Simulation summary

Crystal, Case, Theory, Remark, "Adlayer formation energy per adsorbate at 8.1/nm², with gaseous CH4 and H2 as reference states [eV]", "Adlayer formation energy per adsorbate at 10.6/nm², with gaseous CH4 and H2 as reference states [eV]"
layer of C atoms on the Al/Cu-terminated (001) facet of η2-CuAl (lattice axes ordered b < c < a), simulation cell of 1.23 nm² in the surface plane, RPBE//rev-vdW-DF2, not checked against measurements; the surface itself rearranges, 2.57, 2.93